Calculated properties

Compound, Case, Functional, Remark, Result
gaseous PhPO3H2⁺, "doublet, cation of: phenylphosphonic acid", ωB97X-D3(BJ), -, zero-point vibrational energy 3.361 eV
gaseous TiH2⁻, "quartet, anion of: titanium dihydride", ωB97X-D3(BJ), a ground state's spin is unsure, zero-point vibrational energy 0.186 eV
gaseous GaMe2(NHtBu)⁻, "doublet, anion of: (tert-butylamido)dimethylgallium", ωB97X-D3(BJ), the ion is at best metastable, zero-point vibrational energy 5.659 eV
gaseous Hf(CF3)Cl3, name: trichloro(trifluoromethyl)hafnium, ωB97X-D3(BJ), -, zero-point vibrational energy 0.447 eV; harmonic wavenumber of the lowest-frequency vibration 33 1/cm; highest normal-mode frequency (harmonic) 1209 1/cm
gaseous Zr(MeCp)2Me(OMe), name: methoxo(methyl)bis(methylcyclopentadienyl)zirconium, ωB97X-D3(BJ), -, zero-point vibrational energy 8.272 eV
gaseous AuCl(PMe3)⁺, "doublet, cation of: chloro(trimethylphosphine)gold", ωB97X-D3(BJ), -, zero-point vibrational energy 3.171 eV
gaseous SnH2(C2H4)⁺, "doublet, cation of: (ethylene)dihydridotin", ωB97X-D3(BJ), -, zero-point vibrational energy 1.801 eV
gaseous SnH2(OH)2⁺, "doublet, cation of: dihydridodihydroxotin", ωB97X-D3(BJ), -, zero-point vibrational energy 1.102 eV; harmonic wavenumber of the lowest-frequency vibration 294 1/cm; highest normal-mode frequency (harmonic) 3771 1/cm
gaseous CoI(CO)⁻, "doublet, anion of: carbonyliodocobalt", ωB97X-D3(BJ), -, zero-point vibrational energy 0.236 eV; harmonic wavenumber of the lowest-frequency vibration 71 1/cm; highest normal-mode frequency (harmonic) 1967 1/cm
gaseous Si(vinyl)F2⁺, "singlet, cation of: difluoro(vinyl)silicon", ωB97X-D3(BJ), -, zero-point vibrational energy 1.351 eV; harmonic wavenumber of the lowest-frequency vibration 99 1/cm; highest normal-mode frequency (harmonic) 3258 1/cm
gaseous Ni(CO)3(NMe3)⁺, "doublet, cation of: tricarbonyl(trimethylamine)nickel", ωB97X-D3(BJ), -, zero-point vibrational energy 3.993 eV
gaseous Sn(CH2SiMe3)Cl3⁺, "doublet, cation of: trichloro(trimethylsilylmethyl)tin", ωB97X-D3(BJ), the ion is at best metastable, zero-point vibrational energy 3.806 eV